Calculated properties

crystal & space group & system & theory & remark & result \\
\hline
strontium nickel sulfide (SrNiS$_{3}$) & P6$_{3}$/mmc, No. 194 & - & DFT-HSE06 & doubtful & theoretical band gap 0.4 eV \\
MoP2 & Cmc21 & - & DFT (LDA) & - & density of states within about 0.4 eV of the Fermi level 0.189 states/eV per atom \\
lanthanum cobalt silicide (LaCoSi$_{3}$) & I4mm, No. 107 & - & DFT-r2SCAN & - & theoretical band gap 0.0 eV \\
Po2Bi2S & - & sheet, two layers, parallel, Po over Po & HSE12 & - & ionization potential 5.2 eV \\
Sc2BiSb & P3m1 & 2 + 2 superlattice & rVV10 & - & theoretical band gap 0.0 eV \\
hafnium zirconium nickel germanide (HfZrNi$_{2}$Ge$_{4}$) & P4mm, No. 99 & - & MS1 & - & density of states within about 0.4 eV of the Fermi level 0.618 states/eV per atom \\
intermetallic MoRh$_{2}$Al$_{3}$ & P4/mmm, No. 123 & - & DFT-r2SCAN & - & formation energy -0.8 eV/atom \\
intermetallic TaNbPd & P4/nbm, No. 125 & (2+2) SL & DFT-PBEsol & - & density of states within about 0.4 eV of the Fermi level 0.926 states/eV per atom \\
A15 Mo3Ga & Pm-3n & - & HSEsol & doubtful: the k-mesh, or the interpolation on it, may be too coarse & density of states within about 0.4 eV of the Fermi level 0.360 states/eV per atom \\
CaLaTeSe & P4mm, No. 99 & (4+4) SL & DFT-r2SCAN & - & formation energy -2.0 eV/atom \\
intermetallic Fe$_{3}$Ni & C2/m, No. 12 & - & LAK & - & density of states within about 0.4 eV of the Fermi level 0.723 states/eV per atom; spin polarisation near the Fermi level -68.42 %; largest spin moment on one atom 2.832 μB \\
ruthenium bismuth antimonide (Ru$_{2}$BiSb) & P2$_{1}$/c, No. 14 & (2+2) SL & DFT-r2SCAN & - & density of states within about 0.4 eV of the Fermi level 0.786 states/eV per atom \\